First-principles data

DFT (PBEsol) gives tetragonal TaAl3 in I4/mmm (D0₂₂ structure, uniaxial compression along [001], other stresses relaxed) a true compressive stress at 0.8% compression of 2.20 GPa, a true compressive stress at 2% compression of 5.59 GPa, a true compressive stress at 4% compression of 11.5 GPa, a true compressive stress at 6% compression of 17.4 GPa, a true compressive stress at 8% compression of 23.3 GPa and a true compressive stress at 10% compression of 28.7 GPa.